LiPdGa in Pnma, #62 by r2SCAN → width of the hyperbolic range of photon energy 0.00 eV, chroma C* 9, lightness L* 79, redness a* 5, yellowness b* 7, least plasma energy over polarisations 3.58 eV